compound; symmetry; case; method; remark; result
β-quartz GeO₂; P6₂22, No. 180; -; PBEsol; doubtful; "mean nearest-neighbor separation 1.754 angstrom; c lattice constant 5.941 angstrom; average distance from the Ge site to its 4 nearest neighbors 1.754 angstrom"
Pd2GeSi; P4mm; +0.75% shear strain between [110] and [001]; r²SCAN; -; "mean nearest-neighbor separation 2.496 angstrom; shortest Ge–neighbor distance in the first coordination shell 2.487 angstrom; largest Ge–ligand distance in the first coordination shell 2.604 angstrom"
HfSiO₄; P3̄m1, No. 164; in the unit cell of GeSiO₄; PBE; -; "mean nearest-neighbor separation 1.658 angstrom; average distance from the Hf site to its 4 nearest neighbors 1.804 angstrom"
V₄SrCs₂O₁₂; P4/mmm, No. 123; +3% strain along the [001] axis, no transverse cell relaxation; r²SCAN; -; "mean nearest-neighbor separation 1.905 angstrom; shortest Sr–neighbor distance in the first coordination shell 2.658 angstrom; largest Sr–ligand distance in the first coordination shell 2.658 angstrom"